DFT results

At the GGA-PBEsol level, Y2CuZn4Ga3 (P-4m2) (under biaxial strain of -2% in the (100) plane) shows an energy relative to the unstrained cell of 8.285 meV/atom and a mean in-plane stress, positive in tension of -3.848 GPa. At the r²SCAN level, Pb2ZnSTe2 (I4/mmm) (under 4.5 GPa pressure) shows a lattice constant a of 4.421 Å, a lattice constant c of 17.10 Å, a density of 7.624 g/cm³, a mean distance to the nearest neighbour of 2.597 Å and a mean distance from the Zn site to its 6 nearest neighbours of 2.938 Å.